Q: What does DFT-r2SCAN give for Y5MgRh4 (P4/mmm)?
A: The number of 4d electrons per yttrium atom in filled states is 2.1, the occupied Y 4d band centre relative to E<sub>F</sub> is -2.29 eV, the number of 4d electrons per rhodium atom in filled states is 8.4 and the occupied Rh 4d band centre relative to E<sub>F</sub> is -2.47 eV.

Task: estimate the r2SCAN+U result for rhombohedral Fr<sub>2</sub>TlVF<sub>6</sub> (R-3m, rhombohedral).
Answer: spacing between the uppermost valence band and the next one of like spin 0.00 eV and depth of the opposite-spin valence-band top below the VBM 2.12 eV

Task: estimate the DFT-r2SCAN result for Nb4Co2C (Fd-3m).
Answer: m(Co) 1.52 μB

Q: What does DFT-r2SCAN give for trigonal Cu<sub>10</sub>GaAl<sub>6</sub> (P-31m, trigonal)?
A: The number of 3p electrons per aluminum atom in filled states is 2.7 and the occupied Al 3p band centre relative to E<sub>F</sub> is -4.46 eV.

Q: What does DFT-r2SCAN give for orthorhombic Sr<sub>2</sub>AlSi<sub>3</sub> (Imm2, orthorhombic)?
A: The electronic DOS at the Fermi energy is 0.36 per eV per atom.

Q: What does DFT-r2SCAN give for monoclinic Sr<sub>3</sub>Ag<sub>4</sub>Sn<sub>2</sub> (C2/m, monoclinic)?
A: The real relative permittivity (n² − k²) at 633 nm is -3.6 and the imaginary part of the relative permittivity at 633 nm is 19.

Q: What does DFT-r2SCAN give for orthorhombic Cu<sub>14</sub>AgGa (Amm2, orthorhombic)?
A: The average partial charge on copper by Bader partitioning is 0.00 e, the average partial charge on silver by Bader partitioning is -0.24 e and the average partial charge on gallium by Bader partitioning is 0.29 e.

Task: estimate the r2SCAN+rVV10 result for monoclinic Bi<sub>3</sub>SbSe<sub>6</sub> (P2<sub>1</sub>/m, monoclinic).
Answer: number of 6s electrons per bismuth atom in filled states 2.0, bismuth 6s band centre (filled states only, valence band top at zero) -10.24 eV, number of 6p electrons per bismuth atom in filled states 2.3, number of 5s electrons per antimony atom in filled states 1.9, antimony 5s band centre (filled states only, valence band top at zero) -8.44 eV and number of 5p electrons per antimony atom in filled states 2.5

Q: What does DFT-r2SCAN give for trigonal thallium pyrovanadate (Tl<sub>4</sub>V<sub>2</sub>O<sub>7</sub>) (P-3m1, trigonal)?
A: The VB1–VB2 splitting is 0.76 eV.

Task: estimate the DFT-r2SCAN result for monoclinic Pd<sub>5</sub>Te<sub>7</sub> (C2/m, monoclinic).
Answer: electronic DOS at the Fermi energy 0.51 per eV per atom

Task: estimate the r2SCAN+U result for rhombohedral Tl<sub>2</sub>Nb<sub>6</sub>VCl<sub>18</sub> (R-3, rhombohedral).
Answer: effective mass of conduction electrons within the a–b plane 19 m_0 and m<sub>e</sub>* along c 21 m_0

Q: What does DFT-r2SCAN give for skutterudite Sn<sub>3</sub>Ir<sub>2</sub>S<sub>3</sub> (R-3, rhombohedral)?
A: The mean atomic volume is 21.0 Å^3/atom.

Task: estimate the DFT-r2SCAN result for tetragonal HoCuAs<sub>2</sub> (P4/nmm, tetragonal).
Answer: (ρλ)_max (worst transport axis) 281 ×10⁻¹⁶ Ω m²

Task: estimate the r2SCAN+rVV10 result for monoclinic SrTcBr<sub>6</sub> (C2/m, monoclinic).
Answer: m<sub>e</sub>* at 5° from a 3.8 m_0, effective mass of electrons along the crystallographic b axis 8.3 m_0 and electron effective mass along a direction 5° from the reciprocal axis c* 9.6 m_0

Q: What does DFT-r2SCAN give for rhombohedral Sc<sub>3</sub>Zr<sub>3</sub>TaN<sub>8</sub> (R-3m, rhombohedral)?
A: The C11 is 451 GPa, the C12 is 113 GPa, the C13 is 107 GPa, the C33 is 393 GPa, the C44 is 152 GPa and the C14 is -3.2 GPa.

Task: estimate the DFT-r2SCAN result for orthorhombic ErNiGe<sub>2</sub> (Cmcm, orthorhombic).
Answer: small-sphere absorption in water over the 400–700 nm range 15 μm²/μm³ and small-sphere absorption in water over the 700–1350 nm range 6.8 μm²/μm³

Task: estimate the DFT-r2SCAN result for orthorhombic NbCuZnAl (Pmmm, orthorhombic).
Answer: shear elastic modulus 82.8 GPa, Young's modulus 209 GPa, Poisson coefficient 0.26, mass density 7.08 g/cm3, B 146 GPa and universal elastic anisotropy index 0.35

Q: What does DFT-HSE06 give for monoclinic NaMnCl<sub>4</sub> (C2/c, monoclinic)?
A: The calculated smallest direct band-gap energy E<sub>g</sub>,dir is 2.58 eV.

Q: What does DFT-r2SCAN give for rhombohedral TlNbF<sub>6</sub> (R-3, rhombohedral)?
A: The electric field gradient V<sub>zz</sub> at Tl is -2.56 ×10²¹ V/m², the (V<sub>xx</sub> − V<sub>yy</sub>)/V<sub>zz</sub> at the Tl site is 0.00, the electric field gradient V<sub>zz</sub> at Nb is -1.22 ×10²¹ V/m², the (V<sub>xx</sub> − V<sub>yy</sub>)/V<sub>zz</sub> at the Nb site is 0.00, the absolute value of the nuclear quadrupole coupling constant of niobium is 9.45 MHz and the highest NQR transition frequency for Nb is 1.57 MHz.

Task: estimate the r2SCAN+rVV10 result for CsNaP3 (Fmmm).
Answer: calculated smallest direct band-gap energy E<sub>g</sub>,dir 0.86 eV

Task: estimate the DFT-r2SCAN result for YNi2Sn2 (I4/mmm).
Answer: plasma frequency ω<sub>p</sub> 4.85 eV, Fermi velocity v<sub>F</sub> (rms) 5.29 ×10⁵ m/s, product of resistivity and mean free path 12.2 ×10⁻¹⁶ Ω m², minimum plasma frequency 4.56 eV, maximum plasma energy ħω_p 5.39 eV and ρ × λ (best axis) 10.6 ×10⁻¹⁶ Ω m²

Q: What does r2SCAN+rVV10 shifted to the HSE06 gap give for monoclinic Tl<sub>2</sub>BaTcBr<sub>8</sub> (P2/m, monoclinic)?
A: The calculated absorption onset relative to the band gap is 0.19 eV, the photon energy at which the direct absorption coefficient reaches 10 μm⁻¹ is 2.19 eV, the α<sub>dir</sub>(589 nm) is 7.5 per μm and the theoretical maximum power conversion efficiency of a 0.5 μm thick solar cell from direct absorption is 21.0 %.

Task: estimate the DFT-r2SCAN result for monoclinic SmO(OH) (P2<sub>1</sub>/m, monoclinic).
Answer: nearest-neighbour O–H distance 0.96 Å and nearest-neighbour Sm–O distance 2.33 Å

Q: What does DFT-r2SCAN give for monoclinic CsTaV<sub>2</sub>O<sub>8</sub> (P2<sub>1</sub>/m, monoclinic)?
A: The nearest-neighbour V–O distance is 1.60 Å, the nearest-neighbour Ta–O distance is 1.92 Å and the nearest-neighbour Cs–O distance is 3.04 Å.